r2SCAN with semicore states predicts that a Zn atom (bonded to 3 O at 1.89 Å) in amorphous InGaZnO4 of low density (5.24 g/cm³) (defect-free, quenched sample 4) (remark: such values missed their lab check; a learned potential made the glass) has a ⁶⁷Zn NQCC (C_Q) of 58.3 MHz.